First-principles data

## Ca-Ga-Al compound Ca6GaAl (I4/mmm), (100) slab, 5.2 Å slab
GGA-PBEsol results
remark: doubtful
density of electronic states g(E) within roughly 0.2 eV on either side of the Fermi level: 0.947 states/eV per atom

## Ir-Ni compound IrNi5 (C2/m)
GGA-PBEsol results
cell length a: 7.927 Å
cell length b: 3.536 Å
cell length c: 5.006 Å
D_calc: 12.14 g/cm³
⟨dNN⟩: 2.479 Å
lattice angle β of the conventional cell: 108.8 degrees